orthorhombic Mn3CoRh2As3 (No. 38) was studied in DFT-r2SCAN, where its local magnetic moment on Co equals -0.96 μB and its local magnetic moment on Rh equals -0.06 μB.
Tl3ReClF6 (P4/mbm) was studied in r2SCAN shifted to the HSE06 gap, where its n(E ⊥ c) at 589 nm equals 1.85 and its RI at 589 nm (along c) equals 1.87.